Computed values

Crystal, Symmetry, Theory, Remark, Result
AlGaSi2O6, P31m, r²SCAN, -, hole mass (harmonic mean over directions) 0.731 m_e; highest zone-centre vibration of the computed cell 841.1 cm⁻¹; energy of mixing from GaSiO3 and AlSiO3 in the P-31m structure -20.79 meV/atom
Ca4ZnHg3As4, P1, PBEsol, doubtful: the gap is so narrow that the bands may be inverted, hole mass (harmonic mean over directions) 0.391 m_e
Li2In2TeSe3, C2, PBEsol, -, hole mass (harmonic mean over directions) 0.389 m_e; shear modulus (Hill average) 12.65 GPa; Young's modulus (Hill average) 33.43 GPa; Poisson's ratio (Hill average) 0.321; longitudinal speed of sound in a polycrystal 3.223 km/s
Tl2AlH5, P4/mmm, HLE16, -, hole mass (harmonic mean over directions) 0.477 m_e
Na2In2SeTe3, C2, LDA, -, hole mass (harmonic mean over directions) 0.364 m_e
Cu2HgSiSe2S2, Fmm2, GAM, doubtful, hole mass (harmonic mean over directions) 0.388 m_e
Mg5HgS2Te4, P3m1, LDA, -, hole mass (harmonic mean over directions) 0.231 m_e
Pb3ZnSTe3, R3m, r²SCAN, doubtful: the gap is so narrow that the bands may be inverted, hole mass (harmonic mean over directions) 0.167 m_e
In2NbVO8, P2, r²SCAN, doubtful, hole mass (harmonic mean over directions) 1.370 m_e
KH2I, Pmmn, BEEF-vdW, doubtful: it relaxed to a cell whose proportions differ from the given one's by over 8%, hole mass (harmonic mean over directions) 1.730 m_e
Cd2Si2P3As, C2, vdW-DF3-opt2, -, hole mass (harmonic mean over directions) 0.222 m_e
rhombohedral KNbO3, R3m, SCAN, doubtful, hole mass (harmonic mean over directions) 1.668 m_e
Ba2SeS5, C2, r²SCAN+D3(BJ), -, hole mass (harmonic mean over directions) 0.860 m_e
LaInF6, Fm-3m, PBEsol, doubtful, hole mass (harmonic mean over directions) 1.493 m_e
BaMg3O4, Pm-3m, vdW-DF2, doubtful: the gap is so narrow that the bands may be inverted, hole mass (harmonic mean over directions) 0.592 m_e
CaCd2ZnTe4, R3m, SCAN+rVV10, -, hole mass (harmonic mean over directions) 0.393 m_e
Rb2Ca2H4ClF, I4/mmm, SG4, -, hole mass (harmonic mean over directions) 0.793 m_e
Sn2Pb2STe2Se, Pm, r²SCAN, -, hole mass (harmonic mean over directions) 0.678 m_e
ZnHfO3, R-3, LDA, doubtful, hole mass (harmonic mean over directions) 1.587 m_e
SrAg2Te2, P-3m1, LDA, -, hole mass (harmonic mean over directions) 0.175 m_e
Cd2Cl3Br, Pmm2, r²SCAN+D3(BJ), -, hole mass (harmonic mean over directions) 0.892 m_e
Sr3Se2Te, P-3m1, PBEsol, -, hole mass (harmonic mean over directions) 0.416 m_e; shear modulus (Hill average) 26.35 GPa; Young's modulus (Hill average) 65.27 GPa; elastic constant C11 74.37 GPa; elastic constant C12 21.25 GPa
Mg2HgZnTe2Se2, Pmm2, mBEEF, -, hole mass (harmonic mean over directions) 0.306 m_e; energy of mixing from Mg2HgZnTe4 and Mg2HgZnSe4 in the Pmm2 structure 17.64 meV/atom
MgCd2SeTe2, P3m1, PBEsol, -, hole mass (harmonic mean over directions) 0.211 m_e; shear modulus (Hill average) 14.10 GPa; Young's modulus (Hill average) 38.05 GPa; elastic constant C11 66.32 GPa; elastic constant C12 33.28 GPa
SrGa2S4, I422, EV93, -, hole mass (harmonic mean over directions) 0.980 m_e
Rb2TaNbO6, Imm2, PBEsol, doubtful, hole mass (harmonic mean over directions) 1.598 m_e
BaSrI2Cl2, R3m, LDA, -, hole mass (harmonic mean over directions) 1.056 m_e
KLaIn2I6, R3, PBEsol, -, hole mass (harmonic mean over directions) 0.746 m_e; shear modulus (Hill average) 2.29 GPa; Young's modulus (Hill average) 6.42 GPa; elastic constant C11 16.61 GPa; elastic constant C12 13.46 GPa
InGaSe2I2, Cm, r²SCAN, -, hole mass (harmonic mean over directions) 0.586 m_e
CaTl2Br4, C2/m, TASK, -, hole mass (harmonic mean over directions) 1.179 m_e
Ca2AgGaTe4, I-42m, PBEsol, -, hole mass (harmonic mean over directions) 1.589 m_e
BaSrCaAs2, Cmc21, TASK, -, hole mass (harmonic mean over directions) 0.744 m_e